- bare copper(111), reaction MoO2Cl2 → MoO2Cl* + Cl* at a full inhibitor layer of butanethiol (bound by BuSH → C4H9S* + ½ H2; 6.1 per nm²), less one molecule per cell,, surface cell area 1.48 nm²: r2SCAN+rVV10 (remark: not checked against measurements; from a constrained structure, not a true saddle; the inhibitors move aside, over an unknown barrier; the top may be a constrained point on the way into the layer) energy of the transition state with respect to the separated reactants -0.76 eV, ΔE$_{TS}$ = E$_{TS}$(with inhibitor) − E$_{TS}$(without inhibitor), best site on each surface 0.61 eV
- Ca/Zr co-substituted AlN in the layered hexagonal phase, kept flat, with cation-site fractions of 4.17% and 4.17%, respectively, zero external stress, random alloy modelled by one Al$_{44}$Ca$_{2}$Zr$_{2}$N$_{48}$ SQS: DFT (r2SCAN) (remark: not checked against measurements) a-axis lattice parameter 3.342 Å, c-axis lattice constant 4.214 Å
- amorphous InGaZnO$_{4}$ with 0.9 oxygen atoms per nm² of its clean surface exchanged for fluorine at 2 F per O, 1.16 nm² supercell: r2SCAN+rVV10 (remark: one patch of a glass that a learned potential made) mean QTAIM (Bader) atomic charge in the starting surface, surface Ga subsequently bonded to 2 added F 1.89 e, mean QTAIM (Bader) atomic charge of surface Ga in the modified surface, 2 added F attached 1.97 e, starting mean length of the surviving Ga–O back bonds at surface Ga to which 2 added F will be bonded 1.895 Å, average backbond length to O after the modification for surface Ga bound to 2 of the added F (intact backbonds only) 1.867 Å
- amorphous SiO2 with 4.1 OH per nm², reaction [C2H3O2]* + HfCpCl3 → Cl* + [C2H3O2]Hf(C5H5)Cl2 (HfCpCl3 = trichloro(cyclopentadienyl)hafnium) at a full inhibitor layer of acetic acid (bound by AcOH + OH* → C2H3O2* + H2O; 3.4 per nm²), less one molecule per cell,, 1.45 nm² cell: optB88-vdW//r2SCAN+rVV10 (remark: not checked against measurements; one patch of a glass that a learned potential made; the slab has a lower form) final-state energy with products adsorbed, relative to reactants at infinite separation -0.80 eV, ΔE$_{r}$ for non-interacting reactants going to non-interacting products 0.36 eV
- surface reaction Al(CH$_{3}$)I$_{2}$_ads → Al(CH$_{3}$)I_ads + I_ads on single-crystal Mo(110): RPBE//rev-vdW-DF2 (remark: the path may not begin at the reactant's pose) E$_{TS}$ relative to the gas-phase reactant -0.01 eV
- bare monoclinic HfO2(-111), one impact of a neutral 25 eV Ar atom, incident along the normal, aimed at a point 0.1 Å from the highest Hf atom, on a line that passes 1.69 Å from O at the top and 0.10 Å from Hf 0.9 Å below the top, slab at 0 K: RPBE molecular dynamics (remark: not checked against measurements; one trajectory, not a mean) peak depth of the impinging Ar relative to the slab's highest atom (negative on the vacuum side) -0.59 Å, greatest recoil energy of any of the slab's atoms 10.78 eV
- Ir(111), with a quarter layer of O in fcc hollows (2×2), surface Ir atom (bonded to 9 Ir, and to N of the adsorbate; 1.1 Å below the adsorbate-free surface's top heavy atom) beside reacted SiMe3(NMe2) (split into C4H12NSi (on Ir and O) and CH3 (on O)), coverage 0.98 per nm²: RPBE ΔSCF on r2SCAN+rVV10 geometries (remark: its lab check passed, but had no case like this; other products may be lower) Ir 4f7/2 core-level binding energy (CLBE, Fermi-level reference, aligned to one measured peak) 60.39 eV, Ir 4f7/2 binding energy shift relative to the substrate peak -0.42 eV
- elementary reaction Ru(CH3CH(CH2)CH3)Cl3* → RuCl3* + CH3CH(CH2)CH3* on the Al termination of RuAl(100): harmonic transition-state theory on optB88-vdW//rev-vdW-DF2 (remark: the same calculation in rev-vdW-DF2 missed its lab check on barriers) log10 of the rate constant of the forward reaction in s⁻¹ at 200 °C 1.6, log10 of the rate constant of the forward reaction in s⁻¹ at 300 °C 3.6, log10 of the rate constant of the forward reaction in s⁻¹ at 400 °C 5.0
- Sb on Zr's site in amorphous Zr61Ni39, mean over sites: PBEsol on r2SCAN geometries (remark: not checked against measurements; a learned potential made the glass; only 1 site gave a value; sites were chosen for an easy hop of the host's atom) defect-pair binding energy with a neighbouring V_Zr (positive: attractive, negative: repulsive) 0.23 eV, migration energy for exchange with a neighbouring Zr vacancy 0.63 eV
- HfZrO$_{4}$ (HZO) (P2$_{1}$, No. 4), substitutional Ti impurity at the Hf site (Ti$_{\mathrm{Hf}}$), alloy with an ordered atomic arrangement: hybrid DFT (HSE06) (remark: less sure for a partly filled d or f shell; the carriers may be the host's own; a charge may not be stable; the host's gap may be too narrow; this method missed its lab check) transition level (+2/0) above E$_{v}$ 1.01 eV, transition level (+2/0) below E$_{c}$ 4.74 eV
- SiCl$_{4}$ adsorbate on Ge(111) with a complete Ge–H termination layer, adsorbed without dissociation, 0.80/nm²: rev-vdW-DF2//r2SCAN+rVV10 (remark: not checked against measurements) electronic adsorption energy ΔE$_{ads}$, exothermic negative -0.26 eV
- gas-phase dissociative electron attachment e⁻ + MoOCl(OMe) → MoO(OMe) + Cl⁻: r2SCAN-D4//ωB97X-D3(BJ) (remark: not checked against measurements) 0 K thermochemical limit for the reaction 0.79 eV
- clean W(110) surface versus an a-SiO$_{2}$ surface with 4.1 OH groups per nm², initial uptake of methoxo(methyl)bis(methylcyclopentadienyl)hafnium after the inhibitor (dimethylamino)trimethylsilane (100 Pa; a layer with a one-molecule gap in each cell wherever it stays), partial pressure of the precursor: 10 Pa: transition-state theory on r2SCAN+rVV10 (no better than guessing on published processes) (remark: this method missed its lab check on sticking probabilities; first steps on ideal surfaces, not a film's selectivity; one patch of a glass that a learned potential made; the reference surface relaxed to a lower form; the slab has a lower form; this approach missed its lab check on selectivity; uptake on SiO2 may be too high; uptake on W(110) is rough) log10 of the relative uptake rate on W(110) versus SiO$_{2}$ at 150 °C 7.7, log10 of the relative uptake rate on W(110) versus SiO$_{2}$ at 250 °C 7.0
- Li-doped wurtzite Zn$_{0.67}$Mg$_{0.33}$O with 4.17% cation substitution and compensating O vacancies on 2.08% of O sites, zero stress, single Zn$_{30}$Mg$_{16}$Li$_{2}$O$_{47}$ SQS, monodomain state: r2SCAN+rVV10 clamped-ion contribution to the piezoelectric constant e33 -0.42 C/m2, e33^int 1.91 C/m2, clamped-ion elastic constant C33 279 GPa
- gas-phase reaction As(vinyl)3 → AsH(vinyl)2 + C2H2: PBE0-D3(BJ) magnitude of the imaginary vibrational frequency at the first-order saddle point 813 1/cm, C-H distance of the breaking bond at the TS 2.032 Å, As-C distance of the breaking bond at the TS 1.885 Å, interatomic distance between arsenic and hydrogen in the transition state, for the bond that forms 1.563 Å
- w-aluminum nitride, substitutional Pd impurity at the Al site (Pd$_{\mathrm{Al}}$): r2SCAN with HSE06 band edges (remark: such peaks were too low in GaN) E$_{em}$ (radiative e⁻ capture, initial charge 0) 2.27 eV